Relaxed structures from a DFT study of Co substituting for Ru at the coincidence interface of RuAl(110) with N-terminated TiN(111)

They can include metastable forms and reference structures, such as a clean host or a free molecule. Learned potentials proposed many of the starting structures, and made any amorphous part.

A periodic cell (Al78CoN84Ru77Ti63, net moment 1.2 μB), relaxed in r2SCAN with the first 68 atoms held:
303
Lattice="-2.9827 8.4365 0 -17.8964 -4.2182 0 0.0428 -0.6317 20.9972" pbc="T T T"
Ti -6.276 -0.769 17.341
Ti -1.321 0.802 17.264
Ti -15.205 1.019 17.34
Ti -4.257 1.421 17.283
Ti -18.213 1.636 17.342
Ti -11.225 5.445 17.327
Ti -3.301 6.458 17.33
Ti -16.229 -4.036 17.393
Ti -11.24 -2.417 17.398
Ti -17.233 -1.185 17.447
Ti -9.238 -0.168 17.371
Ti -12.188 0.432 17.402
Ti -7.21 2.055 17.411
Ti -16.2 3.789 17.416
Ti -5.223 4.242 17.444
Ti -8.235 4.855 17.353
Ti -6.272 7.06 17.384
Ti -14.247 -1.791 17.511
Ti -10.185 2.658 17.452
Ti -13.209 3.204 17.458
Ti -2.273 3.633 17.485
N -17.883 -4.485 18.329
N -19.894 1.172 18.316
N -3.921 3.05 18.325
N -17.866 3.3 18.32
N -6.909 3.782 18.322
N -18.877 -1.853 18.401
N -2.942 0.342 18.428
N -14.887 2.618 18.404
N -9.933 4.431 18.433
N -4.916 5.973 18.383
N -15.898 -2.361 18.492
N -10.828 -0.698 18.526
N -16.986 0.495 18.493
N -5.899 0.877 18.505
N -8.864 1.602 18.53
N -11.845 2.06 18.506
N -12.892 4.904 18.521
N -12.853 -2.908 18.565
N -7.933 -1.406 18.616
N -13.88 -0.031 18.613
N -7.905 6.545 18.618
Ru -12.301 -0.96 19.931
Ru -15.267 -0.964 19.99
Ru -9.402 -0.799 20.03
Ru -6.415 -0.804 19.986
Al -1.974 1.276 20.005
Ru -18.279 -0.886 20.083
Ru -3.489 -0.833 20.1
Al -13.861 1.266 20.127
Ru -9.4 3.31 20.069
Ru -12.399 3.364 20.076
Al -10.833 5.459 20.068
Al -16.813 -3.007 20.161
Al -10.811 -3.02 20.215
Al -19.839 1.221 20.199
Al -16.813 1.253 20.227
Al -10.934 1.277 20.153
Al -7.927 1.266 20.227
Al -4.974 1.277 20.187
Ru -18.278 3.332 20.22
Ru -3.528 3.348 20.229
Ru -15.349 3.351 20.187
Ru -6.46 3.392 20.171
Al -7.901 5.463 20.235
Al -4.966 5.511 20.235
Ru -3.383 7.598 20.181
Al -13.825 -3.034 20.267
Ru -18.409 -2.36 1.171
Ru -15.411 -2.364 1.222
Ru -12.383 -2.34 1.232
Al -16.874 -0.258 1.248
Al -13.91 -0.263 1.248
Ru -15.364 1.831 1.181
Ru -12.413 1.83 1.158
Ru -9.447 1.831 1.209
Ru -18.371 1.861 1.207
Ru -6.458 1.861 1.22
Ru -3.455 1.891 1.183
Al -13.865 3.969 1.247
Al -10.92 3.963 1.207
Ru -12.386 6.109 1.188
Ru -9.461 6.093 1.155
Ru -6.477 6.09 1.248
Ru -3.478 6.078 1.213
Al -10.931 -0.248 1.266
Al -7.913 -0.243 1.279
Al -4.964 -0.233 1.273
Al -2.025 -0.243 1.261
Al -19.899 3.966 1.31
Al -16.864 3.969 1.321
Al -7.977 3.969 1.277
Al -4.987 3.982 1.348
Al -1.932 3.98 1.268
Al -16.911 -2.365 3.335
Al -13.9 -2.366 3.35
Al -10.905 -2.364 3.346
Ru -15.401 -0.256 3.344
Ru -12.416 -0.255 3.348
Al -19.868 1.862 3.342
Al -16.881 1.858 3.327
Al -13.901 1.852 3.321
Al -10.936 1.852 3.329
Al -7.935 1.856 3.342
Al -4.942 1.863 3.342
Al -1.983 1.86 3.336
Ru -12.406 3.96 3.322
Ru -9.449 3.962 3.332
Al -10.917 6.075 3.328
Al -7.967 6.074 3.332
Al -4.958 6.073 3.348
Ru -18.376 -0.255 3.357
Ru -9.427 -0.255 3.361
Ru -6.445 -0.249 3.353
Ru -3.473 -0.246 3.36
Ru -18.379 3.969 3.373
Ru -15.377 3.965 3.356
Ru -6.464 3.963 3.378
Ru -3.452 3.963 3.374
Ru -3.485 8.189 3.362
Ru -9.425 -2.37 5.446
Ru -15.402 1.854 5.446
Ru -12.431 1.856 5.434
Ru -9.418 1.857 5.425
Ru -9.437 6.07 5.448
Ru -6.455 6.074 5.443
Ru -18.394 -2.369 5.462
Ru -15.398 -2.375 5.455
Ru -12.406 -2.37 5.464
Al -16.896 -0.265 5.48
Al -13.911 -0.264 5.466
Al -10.926 -0.255 5.46
Al -7.914 -0.253 5.469
Al -4.964 -0.253 5.475
Al -1.995 -0.256 5.472
Ru -18.372 1.848 5.46
Ru -6.432 1.859 5.469
Ru -3.472 1.859 5.485
Al -19.875 3.96 5.465
Al -16.865 3.962 5.481
Al -13.899 3.962 5.478
Al -10.939 3.956 5.462
Al -7.947 3.964 5.461
Al -4.943 3.967 5.478
Al -1.973 3.961 5.49
Ru -3.461 6.069 5.458
Al -16.887 -2.373 7.512
Al -13.929 -2.363 7.544
Al -10.875 -2.369 7.545
Al -13.959 1.848 7.54
Al -10.897 1.838 7.456
Al -7.903 1.855 7.523
Al -10.916 6.057 7.528
Al -7.97 6.065 7.524
Al -4.946 6.067 7.536
Ru -15.409 -0.256 7.606
Ru -12.413 -0.259 7.597
Ru -9.405 -0.266 7.553
Ru -6.42 -0.27 7.644
Ru -3.494 -0.289 7.617
Ru -0.504 -0.286 7.58
Ru -18.402 -0.243 7.639
Al -2.005 1.845 7.564
Al -19.855 1.85 7.56
Al -16.899 1.854 7.561
Al -4.958 1.859 7.593
Ru -12.428 3.932 7.623
Ru -18.366 3.952 7.602
Ru -15.376 3.974 7.641
Ru -9.425 3.961 7.582
Ru -6.431 3.993 7.593
Ru -3.459 3.986 7.649
Al -19.875 3.996 9.532
Ru -18.356 -2.416 9.625
Co -15.474 -2.365 9.611
Ru -12.468 -2.396 9.618
Al -16.894 -0.323 9.574
Al -13.921 -0.251 9.594
Al -10.875 -0.315 9.565
Al -7.938 -0.267 9.559
Al -2.044 -0.235 9.585
Ru -12.32 1.848 9.567
Ru -9.377 1.803 9.623
Al -10.866 3.915 9.614
Al -7.914 3.925 9.568
Al -4.896 3.913 9.642
Al -16.931 4.003 9.642
Ru -9.369 -2.41 9.69
Al -5.004 -0.266 9.728
Ru -3.432 1.824 9.721
Ru -15.468 1.865 9.726
Ru -6.431 1.884 9.722
Al -1.954 3.9 9.695
Ru -18.446 1.916 9.833
Al -13.875 3.923 9.793
Ru -9.428 6 9.81
Ru -6.433 5.987 9.767
Ru -3.529 6.142 9.86
N -7.939 -1.341 11.179
N -0.002 -0.29 11.211
N -1.969 5.243 11.183
N -7.907 6.615 11.176
N -2.947 0.301 11.275
N -16.752 0.507 11.274
N -3.997 3.143 11.291
N -17.84 3.366 11.298
N -6.977 3.605 11.265
N -9.945 4.33 11.293
N -5.007 5.913 11.267
N -15.858 -2.292 11.415
N -18.856 -1.609 11.378
N -10.932 -0.762 11.419
N -5.913 0.775 11.368
N -14.867 2.849 11.397
N -12.905 4.866 11.367
N -12.89 -2.961 11.465
N -13.858 -0.186 11.471
N -8.936 1.426 11.477
N -11.927 2.161 11.47
Ti -10.624 0.968 12.349
Ti -13.579 1.576 12.303
Ti -2.636 2.004 12.338
Ti -16.514 2.178 12.343
Ti -5.657 2.548 12.345
Ti -19.497 2.787 12.285
Ti -14.542 -3.401 12.409
Ti -17.537 -2.786 12.362
Ti -9.575 -1.85 12.408
Ti -7.609 0.352 12.44
Ti -8.633 3.153 12.384
Ti -3.654 4.777 12.396
Ti -6.601 5.375 12.425
Ti -4.605 7.63 12.402
Ti -12.55 -1.249 12.461
Ti -15.534 -0.652 12.458
Ti -4.617 -0.237 12.467
Ti -18.542 -0.024 12.458
Ti -11.59 3.788 12.514
Ti -14.528 4.409 12.531
Ti -9.568 5.976 12.456
N -1.307 0.854 13.633
N -18.194 1.672 13.622
N -2.296 3.663 13.646
N -5.277 4.233 13.635
N -8.251 4.837 13.65
N -3.286 6.462 13.601
N -6.274 7.038 13.64
N -16.225 -4.003 13.657
N -11.221 -2.375 13.748
N -14.216 -1.799 13.739
N -17.197 -1.17 13.681
N -6.277 -0.793 13.684
N -9.25 -0.188 13.716
N -12.227 0.431 13.736
N -15.204 1.052 13.691
N -4.284 1.444 13.656
N -7.262 2.023 13.681
N -10.239 2.628 13.715
N -13.214 3.23 13.742
N -16.207 3.844 13.732
N -11.229 5.467 13.692
Ti -17.864 -4.538 14.814
Ti -2.965 0.266 14.839
Ti -15.885 -2.299 14.927
Ti -18.875 -1.706 14.862
Ti -7.905 -1.324 14.908
Ti -10.863 -0.721 14.929
Ti -13.876 -0.128 14.936
Ti -16.872 0.501 14.894
Ti -5.947 0.879 14.888
Ti -19.865 1.125 14.856
Ti -8.914 1.498 14.927
Ti -11.902 2.097 14.938
Ti -14.866 2.702 14.923
Ti -3.941 3.115 14.856
Ti -17.857 3.295 14.864
Ti -6.929 3.711 14.868
Ti -9.896 4.329 14.908
Ti -4.978 5.933 14.864
Ti -7.934 6.532 14.886
Ti -12.893 -2.9 14.979
Ti -12.875 4.946 14.953
N -1.641 -0.849 16.045
N -14.536 -3.43 16.126
N -17.538 -2.846 16.059
N -4.615 -0.257 16.102
N -18.537 -0.056 16.099
N -7.591 0.372 16.145
N -13.548 1.549 16.147
N -2.631 1.981 16.052
N -16.541 2.167 16.105
N -5.604 2.581 16.08
N -19.53 2.798 16.051
N -8.581 3.185 16.116
N -11.558 3.765 16.139
N -3.62 4.78 16.057
N -6.592 5.397 16.079
N -9.564 6.002 16.11
N -9.568 -1.828 16.154
N -12.557 -1.247 16.189
N -15.549 -0.672 16.165
N -10.565 0.978 16.159
N -14.531 4.364 16.155

A periodic cell (Al78CoN84Ru77Ti63, net moment 1.1 μB), relaxed in r2SCAN with the first 68 atoms held:
303
Lattice="-2.9827 8.4365 0 -17.8964 -4.2182 0 0.0428 -0.6317 20.9972" pbc="T T T"
Ti -6.276 -0.769 17.341
Ti -1.321 0.802 17.264
Ti -15.205 1.019 17.34
Ti -4.257 1.421 17.283
Ti -18.213 1.636 17.342
Ti -11.225 5.445 17.327
Ti -3.301 6.458 17.33
Ti -16.229 -4.036 17.393
Ti -11.24 -2.417 17.398
Ti -17.233 -1.185 17.447
Ti -9.238 -0.168 17.371
Ti -12.188 0.432 17.402
Ti -7.21 2.055 17.411
Ti -16.2 3.789 17.416
Ti -5.223 4.242 17.444
Ti -8.235 4.855 17.353
Ti -6.272 7.06 17.384
Ti -14.247 -1.791 17.511
Ti -10.185 2.658 17.452
Ti -13.209 3.204 17.458
Ti -2.273 3.633 17.485
N -17.883 -4.485 18.329
N -19.894 1.172 18.316
N -3.921 3.05 18.325
N -17.866 3.3 18.32
N -6.909 3.782 18.322
N -18.877 -1.853 18.401
N -2.942 0.342 18.428
N -14.887 2.618 18.404
N -9.933 4.431 18.433
N -4.916 5.973 18.383
N -15.898 -2.361 18.492
N -10.828 -0.698 18.526
N -16.986 0.495 18.493
N -5.899 0.877 18.505
N -8.864 1.602 18.53
N -11.845 2.06 18.506
N -12.892 4.904 18.521
N -12.853 -2.908 18.565
N -7.933 -1.406 18.616
N -13.88 -0.031 18.613
N -7.905 6.545 18.618
Ru -12.301 -0.96 19.931
Ru -15.267 -0.964 19.99
Ru -9.402 -0.799 20.03
Ru -6.415 -0.804 19.986
Al -1.974 1.276 20.005
Ru -18.279 -0.886 20.083
Ru -3.489 -0.833 20.1
Al -13.861 1.266 20.127
Ru -9.4 3.31 20.069
Ru -12.399 3.364 20.076
Al -10.833 5.459 20.068
Al -16.813 -3.007 20.161
Al -10.811 -3.02 20.215
Al -19.839 1.221 20.199
Al -16.813 1.253 20.227
Al -10.934 1.277 20.153
Al -7.927 1.266 20.227
Al -4.974 1.277 20.187
Ru -18.278 3.332 20.22
Ru -3.528 3.348 20.229
Ru -15.349 3.351 20.187
Ru -6.46 3.392 20.171
Al -7.901 5.463 20.235
Al -4.966 5.511 20.235
Ru -3.383 7.598 20.181
Al -13.825 -3.034 20.267
Ru -18.411 -2.358 1.168
Ru -15.411 -2.36 1.221
Ru -12.383 -2.337 1.23
Al -16.874 -0.256 1.248
Al -13.91 -0.261 1.248
Ru -15.365 1.832 1.181
Ru -12.413 1.832 1.158
Ru -9.449 1.832 1.209
Ru -18.372 1.864 1.207
Ru -6.46 1.863 1.22
Ru -3.457 1.892 1.181
Al -13.866 3.97 1.248
Al -10.92 3.964 1.208
Ru -12.386 6.109 1.187
Ru -9.463 6.095 1.156
Ru -6.479 6.092 1.247
Ru -3.479 6.08 1.212
Al -10.931 -0.247 1.266
Al -7.915 -0.241 1.279
Al -4.968 -0.232 1.273
Al -2.027 -0.241 1.261
Al -19.901 3.969 1.309
Al -16.862 3.971 1.321
Al -7.98 3.971 1.276
Al -4.989 3.984 1.347
Al -1.934 3.983 1.267
Al -16.914 -2.359 3.328
Al -13.897 -2.361 3.346
Al -10.901 -2.362 3.342
Ru -15.401 -0.253 3.345
Ru -12.414 -0.252 3.348
Al -19.871 1.868 3.342
Al -16.883 1.862 3.329
Al -13.901 1.855 3.32
Al -10.936 1.855 3.33
Al -7.939 1.86 3.343
Al -4.948 1.868 3.34
Al -1.99 1.865 3.329
Ru -12.407 3.963 3.324
Ru -9.451 3.966 3.333
Al -10.922 6.077 3.333
Al -7.971 6.078 3.332
Al -4.962 6.079 3.346
Ru -9.429 -0.252 3.363
Ru -18.38 -0.249 3.354
Ru -6.45 -0.246 3.355
Ru -3.479 -0.241 3.357
Ru -18.38 3.976 3.374
Ru -15.377 3.966 3.358
Ru -6.468 3.968 3.377
Ru -3.457 3.97 3.371
Ru -3.488 8.195 3.36
Ru -18.405 -2.357 5.448
Ru -15.398 -2.365 5.437
Ru -15.4 1.854 5.446
Ru -12.432 1.856 5.433
Ru -9.422 1.861 5.428
Ru -9.441 6.075 5.449
Ru -6.461 6.081 5.442
Ru -12.394 -2.369 5.461
Ru -9.433 -2.367 5.456
Al -16.898 -0.253 5.477
Al -13.908 -0.262 5.466
Al -10.926 -0.25 5.464
Al -7.922 -0.249 5.476
Al -4.97 -0.248 5.474
Al -2.004 -0.247 5.465
Ru -18.378 1.862 5.461
Ru -6.438 1.864 5.47
Ru -3.481 1.867 5.481
Al -19.876 3.972 5.469
Al -16.866 3.968 5.484
Al -13.898 3.962 5.481
Al -10.943 3.96 5.465
Al -7.952 3.969 5.46
Al -4.951 3.976 5.474
Al -1.984 3.973 5.481
Ru -3.469 6.082 5.458
Al -16.921 -2.361 7.481
Al -13.871 -2.364 7.505
Al -13.947 1.841 7.542
Al -10.905 1.844 7.458
Al -7.91 1.856 7.525
Al -10.92 6.062 7.529
Al -7.973 6.071 7.523
Al -4.957 6.075 7.536
Al -10.905 -2.374 7.576
Ru -15.408 -0.256 7.601
Ru -12.411 -0.263 7.611
Ru -9.418 -0.268 7.565
Ru -6.426 -0.264 7.645
Ru -3.501 -0.28 7.615
Ru -0.52 -0.273 7.573
Ru -18.418 -0.221 7.621
Al -19.867 1.876 7.556
Al -16.907 1.865 7.555
Al -4.965 1.867 7.593
Al -2.018 1.859 7.554
Ru -12.433 3.94 7.626
Ru -18.359 3.976 7.6
Ru -9.427 3.966 7.583
Ru -6.438 3.997 7.592
Ru -3.47 4 7.643
Ru -15.371 3.966 7.666
Al -19.911 4.012 9.531
Ru -18.387 -2.374 9.61
Co -12.486 -2.396 9.611
Ru -15.464 -2.346 9.576
Al -16.929 -0.269 9.569
Al -10.896 -0.33 9.579
Al -7.942 -0.261 9.562
Al -13.896 -0.241 9.6
Al -2.051 -0.216 9.582
Ru -9.385 1.806 9.626
Ru -12.315 1.854 9.578
Al -10.868 3.919 9.612
Al -7.918 3.931 9.571
Al -4.907 3.922 9.643
Ru -9.367 -2.404 9.693
Al -5.009 -0.257 9.728
Ru -3.44 1.838 9.72
Ru -15.467 1.869 9.721
Ru -6.44 1.89 9.726
Al -1.977 3.934 9.675
Al -16.898 4.02 9.669
Ru -18.463 1.949 9.811
Al -13.871 3.929 9.793
Ru -9.428 6.006 9.808
Ru -6.441 5.998 9.767
Ru -3.544 6.158 9.863
N -7.937 -1.336 11.182
N -0.005 -0.317 11.23
N -1.963 5.241 11.181
N -7.911 6.614 11.18
N -2.95 0.301 11.276
N -16.753 0.496 11.297
N -3.996 3.146 11.291
N -17.837 3.352 11.303
N -6.979 3.605 11.267
N -9.946 4.333 11.29
N -5.014 5.906 11.27
N -12.862 -2.948 11.385
N -18.851 -1.626 11.39
N -10.918 -0.753 11.429
N -5.91 0.776 11.366
N -14.861 2.842 11.39
N -12.92 4.87 11.358
N -15.87 -2.309 11.471
N -13.84 -0.181 11.474
N -8.934 1.428 11.476
N -11.922 2.163 11.477
Ti -13.57 1.576 12.315
Ti -2.632 2.003 12.338
Ti -5.656 2.549 12.345
Ti -19.489 2.782 12.29
Ti -14.519 -3.41 12.385
Ti -17.539 -2.797 12.383
Ti -9.577 -1.851 12.408
Ti -12.538 -1.263 12.449
Ti -7.61 0.353 12.441
Ti -10.62 0.973 12.357
Ti -16.506 2.17 12.355
Ti -8.633 3.155 12.386
Ti -3.652 4.775 12.395
Ti -6.602 5.375 12.427
Ti -4.6 7.625 12.398
Ti -15.522 -0.647 12.451
Ti -4.618 -0.237 12.469
Ti -18.534 -0.03 12.456
Ti -11.591 3.791 12.514
Ti -14.53 4.405 12.524
Ti -9.568 5.978 12.456
N -1.312 0.846 13.639
N -18.191 1.666 13.629
N -2.294 3.662 13.647
N -5.277 4.231 13.637
N -3.287 6.457 13.607
N -6.275 7.037 13.642
N -16.216 -4.009 13.664
N -11.222 -2.377 13.743
N -14.204 -1.805 13.733
N -17.195 -1.173 13.689
N -6.277 -0.793 13.685
N -9.249 -0.188 13.718
N -12.223 0.428 13.736
N -15.2 1.048 13.693
N -4.285 1.444 13.656
N -7.261 2.024 13.681
N -10.239 2.631 13.716
N -13.214 3.232 13.74
N -16.203 3.845 13.722
N -8.252 4.838 13.651
N -11.23 5.468 13.691
Ti -17.862 -4.54 14.815
Ti -2.967 0.264 14.841
Ti -15.879 -2.303 14.93
Ti -18.876 -1.708 14.867
Ti -7.905 -1.323 14.909
Ti -10.863 -0.721 14.928
Ti -13.873 -0.128 14.933
Ti -16.869 0.497 14.896
Ti -5.947 0.879 14.888
Ti -19.863 1.122 14.857
Ti -8.912 1.499 14.93
Ti -11.903 2.1 14.936
Ti -14.861 2.703 14.925
Ti -3.941 3.113 14.857
Ti -17.856 3.298 14.86
Ti -6.928 3.71 14.869
Ti -9.896 4.33 14.907
Ti -4.98 5.93 14.867
Ti -7.938 6.531 14.888
Ti -12.892 -2.9 14.97
Ti -12.875 4.945 14.952
N -1.641 -0.851 16.046
N -14.533 -3.431 16.125
N -17.535 -2.848 16.06
N -4.615 -0.257 16.103
N -18.536 -0.057 16.099
N -7.591 0.372 16.145
N -13.547 1.548 16.147
N -2.63 1.98 16.052
N -16.541 2.166 16.104
N -5.605 2.581 16.081
N -19.528 2.796 16.051
N -8.582 3.186 16.116
N -11.558 3.765 16.139
N -3.619 4.779 16.056
N -6.593 5.397 16.08
N -9.565 6.002 16.112
N -9.568 -1.829 16.154
N -12.556 -1.248 16.188
N -15.545 -0.674 16.165
N -10.565 0.978 16.158
N -14.53 4.364 16.155

A periodic cell (Al78CoN84Ru77Ti63, net moment 2 μB), relaxed in r2SCAN with the first 68 atoms held:
303
Lattice="-2.9827 8.4365 0 -17.8964 -4.2182 0 0.0428 -0.6317 20.9972" pbc="T T T"
Ti -6.276 -0.769 17.341
Ti -1.321 0.802 17.264
Ti -15.205 1.019 17.34
Ti -4.257 1.421 17.283
Ti -18.213 1.636 17.342
Ti -11.225 5.445 17.327
Ti -3.301 6.458 17.33
Ti -16.229 -4.036 17.393
Ti -11.24 -2.417 17.398
Ti -17.233 -1.185 17.447
Ti -9.238 -0.168 17.371
Ti -12.188 0.432 17.402
Ti -7.21 2.055 17.411
Ti -16.2 3.789 17.416
Ti -5.223 4.242 17.444
Ti -8.235 4.855 17.353
Ti -6.272 7.06 17.384
Ti -14.247 -1.791 17.511
Ti -10.185 2.658 17.452
Ti -13.209 3.204 17.458
Ti -2.273 3.633 17.485
N -17.883 -4.485 18.329
N -19.894 1.172 18.316
N -3.921 3.05 18.325
N -17.866 3.3 18.32
N -6.909 3.782 18.322
N -18.877 -1.853 18.401
N -2.942 0.342 18.428
N -14.887 2.618 18.404
N -9.933 4.431 18.433
N -4.916 5.973 18.383
N -15.898 -2.361 18.492
N -10.828 -0.698 18.526
N -16.986 0.495 18.493
N -5.899 0.877 18.505
N -8.864 1.602 18.53
N -11.845 2.06 18.506
N -12.892 4.904 18.521
N -12.853 -2.908 18.565
N -7.933 -1.406 18.616
N -13.88 -0.031 18.613
N -7.905 6.545 18.618
Ru -12.301 -0.96 19.931
Ru -15.267 -0.964 19.99
Ru -9.402 -0.799 20.03
Ru -6.415 -0.804 19.986
Al -1.974 1.276 20.005
Ru -18.279 -0.886 20.083
Ru -3.489 -0.833 20.1
Al -13.861 1.266 20.127
Ru -9.4 3.31 20.069
Ru -12.399 3.364 20.076
Al -10.833 5.459 20.068
Al -16.813 -3.007 20.161
Al -10.811 -3.02 20.215
Al -19.839 1.221 20.199
Al -16.813 1.253 20.227
Al -10.934 1.277 20.153
Al -7.927 1.266 20.227
Al -4.974 1.277 20.187
Ru -18.278 3.332 20.22
Ru -3.528 3.348 20.229
Ru -15.349 3.351 20.187
Ru -6.46 3.392 20.171
Al -7.901 5.463 20.235
Al -4.966 5.511 20.235
Ru -3.383 7.598 20.181
Al -13.825 -3.034 20.267
Ru -18.414 -2.347 1.168
Ru -15.412 -2.35 1.218
Ru -12.381 -2.326 1.227
Al -13.908 -0.25 1.244
Al -16.877 -0.245 1.248
Ru -15.365 1.843 1.181
Ru -12.411 1.843 1.159
Ru -9.446 1.844 1.21
Ru -18.374 1.874 1.208
Ru -6.459 1.874 1.222
Ru -3.458 1.905 1.183
Al -13.862 3.981 1.246
Al -10.915 3.976 1.208
Ru -12.383 6.122 1.186
Ru -9.458 6.107 1.159
Ru -3.481 6.089 1.216
Al -10.927 -0.235 1.264
Al -7.911 -0.231 1.281
Al -4.964 -0.22 1.276
Al -2.029 -0.23 1.262
Al -19.904 3.979 1.309
Al -16.864 3.982 1.318
Al -7.976 3.982 1.279
Al -1.938 3.995 1.271
Ru -6.479 6.103 1.252
Al -4.991 3.997 1.352
Al -16.92 -2.335 3.326
Al -13.897 -2.339 3.337
Al -10.896 -2.34 3.336
Ru -15.403 -0.23 3.337
Ru -12.411 -0.229 3.342
Al -19.879 1.893 3.349
Al -16.886 1.886 3.328
Al -13.899 1.877 3.319
Al -10.927 1.876 3.329
Al -7.933 1.882 3.345
Al -4.95 1.892 3.342
Al -1.993 1.89 3.33
Ru -15.375 3.989 3.348
Ru -12.399 3.985 3.321
Ru -9.442 3.989 3.34
Al -10.909 6.099 3.336
Al -7.961 6.101 3.349
Ru -18.385 -0.222 3.356
Ru -9.422 -0.231 3.36
Ru -6.444 -0.224 3.359
Ru -3.479 -0.215 3.363
Ru -0.511 -0.218 3.362
Ru -18.383 3.998 3.369
Ru -6.467 3.99 3.386
Ru -3.462 3.998 3.381
Al -4.972 6.104 3.362
Ru -18.412 -2.314 5.446
Ru -15.396 -2.327 5.425
Ru -12.394 -2.331 5.443
Ru -9.423 -2.335 5.448
Ru -15.403 1.894 5.442
Ru -12.421 1.894 5.427
Ru -9.409 1.894 5.431
Al -16.899 -0.214 5.469
Al -13.907 -0.22 5.453
Al -10.917 -0.215 5.454
Al -7.913 -0.219 5.475
Al -4.969 -0.215 5.484
Al -2.009 -0.206 5.473
Ru -18.383 1.902 5.465
Ru -6.434 1.894 5.479
Ru -3.489 1.912 5.482
Al -19.882 4.013 5.459
Al -16.863 4.006 5.468
Al -13.897 3.997 5.466
Al -10.93 3.996 5.466
Al -7.94 4.005 5.483
Al -4.957 4.017 5.495
Al -1.995 4.019 5.495
Ru -9.427 6.106 5.469
Ru -6.46 6.116 5.484
Ru -3.478 6.123 5.476
Al -16.904 -2.307 7.471
Al -13.874 -2.312 7.498
Al -10.879 -2.323 7.545
Al -13.945 1.89 7.521
Al -10.892 1.891 7.458
Al -7.901 1.909 7.542
Al -10.928 6.102 7.537
Ru -18.417 -0.174 7.612
Ru -15.405 -0.205 7.585
Ru -12.404 -0.207 7.578
Ru -9.404 -0.219 7.556
Ru -3.508 -0.234 7.637
Ru -0.509 -0.205 7.569
Al -19.88 1.925 7.572
Al -16.906 1.912 7.552
Al -4.972 1.916 7.617
Al -2.035 1.916 7.553
Ru -18.36 4.022 7.575
Ru -15.371 4.012 7.629
Ru -12.433 3.979 7.61
Ru -9.42 4.013 7.597
Ru -6.429 4.049 7.646
Al -7.958 6.111 7.595
Al -4.953 6.137 7.592
Ru -6.426 -0.228 7.66
Ru -3.494 4.06 7.682
Al -10.877 -0.247 9.549
Al -19.891 4.098 9.527
Ru -18.394 -2.291 9.595
Ru -15.46 -2.295 9.579
Ru -12.451 -2.346 9.627
Al -16.917 -0.208 9.566
Al -13.895 -0.2 9.59
Al -7.948 -0.211 9.576
Al -2.013 -0.141 9.555
Ru -12.322 1.887 9.569
Ru -9.379 1.861 9.634
Al -10.895 3.948 9.6
Al -16.916 4.042 9.649
Al -7.907 4.035 9.6
Ru -9.388 -2.355 9.722
Al -5.03 -0.244 9.739
Ru -15.428 1.917 9.697
Ru -3.448 1.88 9.725
Al -1.989 3.991 9.659
Al -4.928 4.05 9.734
Ru -6.445 1.948 9.751
Ru -18.453 1.997 9.788
Al -13.868 3.97 9.78
Ru -9.523 6.025 9.811
Co -6.402 6.148 9.758
Ru -3.442 6.269 9.895
N -7.944 -1.322 11.188
N -2.951 0.277 11.245
N -19.825 1.006 11.194
N -5.041 5.789 11.193
N -7.912 6.579 11.183
N -2.977 8.091 11.235
N -16.765 0.477 11.329
N -3.982 3.141 11.298
N -17.832 3.346 11.311
N -6.987 3.602 11.269
N -9.954 4.328 11.279
N -18.845 -1.66 11.406
N -10.928 -0.784 11.384
N -5.904 0.761 11.351
N -14.865 2.833 11.405
N -12.906 4.863 11.367
N -12.874 -2.98 11.464
N -15.869 -2.33 11.483
N -13.848 -0.189 11.477
N -8.931 1.415 11.473
N -11.925 2.145 11.477
Ti -10.622 0.955 12.346
Ti -13.573 1.567 12.315
Ti -2.623 1.98 12.34
Ti -5.651 2.527 12.349
Ti -19.491 2.752 12.273
Ti -4.608 7.586 12.347
Ti -14.521 -3.425 12.416
Ti -17.528 -2.824 12.377
Ti -9.569 -1.859 12.427
Ti -15.521 -0.657 12.45
Ti -7.605 0.344 12.45
Ti -16.508 2.161 12.356
Ti -8.639 3.145 12.388
Ti -3.652 4.754 12.396
Ti -6.603 5.378 12.35
Ti -9.562 5.975 12.444
Ti -12.54 -1.26 12.461
Ti -4.613 -0.267 12.453
Ti -18.524 -0.055 12.471
Ti -11.592 3.779 12.511
Ti -14.524 4.394 12.539
N -1.317 0.809 13.627
N -4.286 1.43 13.647
N -18.191 1.651 13.637
N -5.277 4.221 13.631
N -8.25 4.83 13.643
N -3.288 6.442 13.593
N -6.273 7.02 13.619
N -16.221 -4.029 13.674
N -11.22 -2.38 13.749
N -14.208 -1.81 13.746
N -17.196 -1.195 13.694
N -6.277 -0.8 13.684
N -9.251 -0.192 13.717
N -12.22 0.42 13.737
N -15.2 1.038 13.701
N -7.26 2.02 13.676
N -10.24 2.623 13.711
N -13.213 3.223 13.745
N -2.294 3.639 13.651
N -16.202 3.832 13.74
N -11.228 5.459 13.693
Ti -17.867 -4.558 14.81
Ti -2.971 0.253 14.834
Ti -15.883 -2.31 14.936
Ti -18.879 -1.72 14.869
Ti -7.905 -1.329 14.909
Ti -10.862 -0.725 14.929
Ti -13.87 -0.136 14.936
Ti -16.864 0.483 14.902
Ti -5.946 0.873 14.889
Ti -19.861 1.105 14.862
Ti -8.911 1.494 14.927
Ti -11.898 2.092 14.935
Ti -14.862 2.695 14.931
Ti -3.935 3.102 14.859
Ti -17.858 3.284 14.868
Ti -6.928 3.708 14.863
Ti -9.904 4.326 14.906
Ti -4.983 5.921 14.853
Ti -7.938 6.521 14.881
Ti -12.891 -2.909 14.981
Ti -12.875 4.939 14.955
N -1.644 -0.859 16.041
N -14.533 -3.439 16.128
N -17.535 -2.859 16.06
N -4.614 -0.264 16.1
N -18.538 -0.068 16.1
N -7.59 0.369 16.145
N -13.547 1.543 16.149
N -2.63 1.969 16.051
N -16.541 2.159 16.106
N -5.605 2.576 16.078
N -19.532 2.787 16.051
N -8.581 3.183 16.113
N -11.559 3.761 16.141
N -3.621 4.772 16.054
N -6.594 5.392 16.075
N -9.565 5.997 16.11
N -9.567 -1.831 16.155
N -12.553 -1.25 16.19
N -15.544 -0.68 16.168
N -10.564 0.974 16.16
N -14.529 4.359 16.159
